First-principles data

Gd2Ge2O7 (P41212) was studied in r2SCAN, where its vibrational contribution to the free energy at 50 K equals 67 meV atom⁻¹, its vibrational contribution to the free energy at 100 K equals 65 meV atom⁻¹, its vibrational contribution to the free energy at 200 K equals 55 meV atom⁻¹, its vibrational contribution to the free energy at 298 K equals 37 meV atom⁻¹, its vibrational contribution to the free energy at 600 K equals -53 meV atom⁻¹ and its vibrational contribution to the free energy at 1000 K equals -228 meV atom⁻¹.

TiCrAs (No. 189) was studied in r2SCAN, where its vibrational contribution to the free energy at 50 K equals 38 meV atom⁻¹, its vibrational contribution to the free energy at 100 K equals 36 meV atom⁻¹, its vibrational contribution to the free energy at 200 K equals 22 meV atom⁻¹, its vibrational contribution to the free energy at 298 K equals -2 meV atom⁻¹, its vibrational contribution to the free energy at 600 K equals -117 meV atom⁻¹ and its vibrational contribution to the free energy at 1000 K equals -330 meV atom⁻¹.

Within r2SCAN, CaFeOSe (No. 62) is found to have a vibrational contribution to the free energy at 50 K of 42 meV atom⁻¹, a vibrational contribution to the free energy at 100 K of 39 meV atom⁻¹, a vibrational contribution to the free energy at 200 K of 23 meV atom⁻¹, a vibrational contribution to the free energy at 298 K of -3 meV atom⁻¹, a vibrational contribution to the free energy at 600 K of -122 meV atom⁻¹ and a vibrational contribution to the free energy at 1000 K of -338 meV atom⁻¹.

Within r2SCAN+U, Ba₄Co₆F₁₉ (No. 5) is found to have a vibrational contribution to the free energy at 50 K of 42 meV atom⁻¹, a vibrational contribution to the free energy at 100 K of 40 meV atom⁻¹, a vibrational contribution to the free energy at 200 K of 25 meV atom⁻¹, a vibrational contribution to the free energy at 298 K of 1 meV atom⁻¹, a vibrational contribution to the free energy at 600 K of -113 meV atom⁻¹ and a vibrational contribution to the free energy at 1000 K of -322 meV atom⁻¹.

Within r2SCAN, Gd2Si2O7 (P21/c) is found to have a vibrational contribution to the free energy at 50 K of 82 meV atom⁻¹, a vibrational contribution to the free energy at 100 K of 81 meV atom⁻¹, a vibrational contribution to the free energy at 200 K of 73 meV atom⁻¹, a vibrational contribution to the free energy at 298 K of 58 meV atom⁻¹, a vibrational contribution to the free energy at 600 K of -21 meV atom⁻¹ and a vibrational contribution to the free energy at 1000 K of -177 meV atom⁻¹.

Y₂Cu₂O₂SeS (No. 99) was studied in r2SCAN, where its vibrational contribution to the free energy at 50 K equals 41 meV atom⁻¹, its vibrational contribution to the free energy at 100 K equals 37 meV atom⁻¹, its vibrational contribution to the free energy at 200 K equals 20 meV atom⁻¹, its vibrational contribution to the free energy at 298 K equals -8 meV atom⁻¹, its vibrational contribution to the free energy at 600 K equals -132 meV atom⁻¹ and its vibrational contribution to the free energy at 1000 K equals -355 meV atom⁻¹.

La₂AgAlTe₅ (No. 36) was studied in r2SCAN+rVV10, where its vibrational contribution to the free energy at 50 K equals 19 meV atom⁻¹, its vibrational contribution to the free energy at 100 K equals 11 meV atom⁻¹, its vibrational contribution to the free energy at 200 K equals -19 meV atom⁻¹, its vibrational contribution to the free energy at 298 K equals -61 meV atom⁻¹, its vibrational contribution to the free energy at 600 K equals -233 meV atom⁻¹ and its vibrational contribution to the free energy at 1000 K equals -520 meV atom⁻¹.

Within r2SCAN, La₃PtO₇ (No. 63) is found to have a vibrational contribution to the free energy at 50 K of 53 meV atom⁻¹, a vibrational contribution to the free energy at 100 K of 51 meV atom⁻¹, a vibrational contribution to the free energy at 200 K of 38 meV atom⁻¹, a vibrational contribution to the free energy at 298 K of 17 meV atom⁻¹, a vibrational contribution to the free energy at 600 K of -87 meV atom⁻¹ and a vibrational contribution to the free energy at 1000 K of -280 meV atom⁻¹.

Within r2SCAN, Cu2SiS3 (Cmc21) is found to have a vibrational contribution to the free energy at 50 K of 45 meV atom⁻¹, a vibrational contribution to the free energy at 100 K of 42 meV atom⁻¹, a vibrational contribution to the free energy at 200 K of 27 meV atom⁻¹, a vibrational contribution to the free energy at 298 K of 3 meV atom⁻¹, a vibrational contribution to the free energy at 600 K of -112 meV atom⁻¹ and a vibrational contribution to the free energy at 1000 K of -321 meV atom⁻¹.

Sn₃IrS₈ (No. 12) was studied in r2SCAN+rVV10, where its vibrational contribution to the free energy at 50 K equals 40 meV atom⁻¹, its vibrational contribution to the free energy at 100 K equals 37 meV atom⁻¹, its vibrational contribution to the free energy at 200 K equals 22 meV atom⁻¹, its vibrational contribution to the free energy at 298 K equals -3 meV atom⁻¹, its vibrational contribution to the free energy at 600 K equals -121 meV atom⁻¹ and its vibrational contribution to the free energy at 1000 K equals -336 meV atom⁻¹.

Na4BaCl6 (Cmcm) was studied in r2SCAN+rVV10, where its vibrational contribution to the free energy at 50 K equals 26 meV atom⁻¹, its vibrational contribution to the free energy at 100 K equals 22 meV atom⁻¹, its vibrational contribution to the free energy at 200 K equals 0.0 meV atom⁻¹, its vibrational contribution to the free energy at 298 K equals -33 meV atom⁻¹, its vibrational contribution to the free energy at 600 K equals -177 meV atom⁻¹ and its vibrational contribution to the free energy at 1000 K equals -427 meV atom⁻¹.

Within r2SCAN+U, Sr₂YFeO₅ (No. 36) is found to have a vibrational contribution to the free energy at 50 K of 54 meV atom⁻¹, a vibrational contribution to the free energy at 100 K of 52 meV atom⁻¹, a vibrational contribution to the free energy at 200 K of 41 meV atom⁻¹, a vibrational contribution to the free energy at 298 K of 21 meV atom⁻¹, a vibrational contribution to the free energy at 600 K of -78 meV atom⁻¹ and a vibrational contribution to the free energy at 1000 K of -267 meV atom⁻¹.

CoSi3P3 (P21) was studied in r2SCAN, where its vibrational contribution to the free energy at 50 K equals 61 meV atom⁻¹, its vibrational contribution to the free energy at 100 K equals 60 meV atom⁻¹, its vibrational contribution to the free energy at 200 K equals 53 meV atom⁻¹, its vibrational contribution to the free energy at 298 K equals 38 meV atom⁻¹, its vibrational contribution to the free energy at 600 K equals -45 meV atom⁻¹ and its vibrational contribution to the free energy at 1000 K equals -212 meV atom⁻¹.

Within r2SCAN+rVV10, 1T-platinum disulphide is found to have a vibrational contribution to the free energy at 50 K of 47 meV atom⁻¹, a vibrational contribution to the free energy at 100 K of 44 meV atom⁻¹, a vibrational contribution to the free energy at 200 K of 32 meV atom⁻¹, a vibrational contribution to the free energy at 298 K of 10 meV atom⁻¹, a vibrational contribution to the free energy at 600 K of -96 meV atom⁻¹ and a vibrational contribution to the free energy at 1000 K of -295 meV atom⁻¹.

Cs2PdI2Cl4 (I4/mmm) was studied in r2SCAN+rVV10, where its vibrational contribution to the free energy at 50 K equals 20 meV atom⁻¹, its vibrational contribution to the free energy at 100 K equals 12 meV atom⁻¹, its vibrational contribution to the free energy at 200 K equals -19 meV atom⁻¹, its vibrational contribution to the free energy at 298 K equals -61 meV atom⁻¹, its vibrational contribution to the free energy at 600 K equals -234 meV atom⁻¹ and its vibrational contribution to the free energy at 1000 K equals -523 meV atom⁻¹.

Lu₂GeO₅ (No. 14) was studied in r2SCAN, where its vibrational contribution to the free energy at 50 K equals 66 meV atom⁻¹, its vibrational contribution to the free energy at 100 K equals 64 meV atom⁻¹, its vibrational contribution to the free energy at 200 K equals 54 meV atom⁻¹, its vibrational contribution to the free energy at 298 K equals 36 meV atom⁻¹, its vibrational contribution to the free energy at 600 K equals -55 meV atom⁻¹ and its vibrational contribution to the free energy at 1000 K equals -231 meV atom⁻¹.